Computed values

Task: estimate the RPBE+D3 result for monoclinic BiAs₃Sb₄Se₆Te₆ (Pm, no. 6) (remark: doubtful: it includes the strain energy of another functional's geometry).
Answer: ΔH_mix relative to Bi₂Sb₂Se₃Te₃ (Cm) and As₂Sb₂Se₃Te₃ (Cm) 14.00 meV per atom